Calculated properties

- Mn3Fe3GeAs2 (space group P-62m): r2SCAN meta-GGA magnetic moment per atom 0.00 μ_B/atom
- LiInSi2N4 (space group Pc, #7): r2SCAN meta-GGA magnetic moment per atom 0.00 μ_B/atom